Crystal  Case  Method  Remark  min. d(N–Hf), adsorbate N to surface Hf [Å]  d_min(H···O) for N-H···O hydrogen bonds donated by the adsorbate [Å]  Largest change in d(C–N) from the free to the adsorbed molecule [Å]  Largest change in d(N–H) from the free to the adsorbed molecule [Å]  Largest change in d(C–H) from the free to the adsorbed molecule [Å]
HNMe2 adsorbed on fluorinated monoclinic HfO2(001), with 7.6 bridging F per nm²  coverage 0.95 per nm², intact  r2SCAN+rVV10  one of several forms of this termination; the surface is metastable, as it has a lower form  2.35  2.12  0.026  0.012  -0.010